{"compound": "MoPt2-type WPt2", "system": "at 4 GPa", "method": "rev-vdW-DF2", "lowest zone-center optical phonon frequency (negative if imaginary) [cm⁻¹]": 112.1}